First-principles data

* (010)-oriented Ti2TaAl3 surface (space group Cmmm, no. 65), 11.9 Å film: PBEsol work function Φ 4.00 eV
* HfZr4Zn (space group P4/mmm), (110) surface, 4.4 Å film: r2SCAN+SOC work function Φ 4.01 eV